DFT results

According to DFT (PBE), Cs<sub>3</sub>CuF<sub>6</sub> (Fm-3m, No. 225) has a calculated band gap of 1.4 eV.
At the DFT (r2SCAN) level, Y<sub>2</sub>MgCo<sub>2</sub> (P4/mbm, No. 127) shows a formation energy of -0.1 eV per atom.